{"formula": "Si-I", "case": "Y interstitial defect, charge +2, spin 1/2, about C3v symmetry, nucleus: Si with 4 Si at 2.33 to 2.54 Å and 1 Y at 2.87 Å, 2.87 Å from the atom with the most spin, mean of 3 alike", "xc": "PBEsol on HSE06 geometries", "atomic spin population (Voronoi partitioning) [electrons]": 0.061}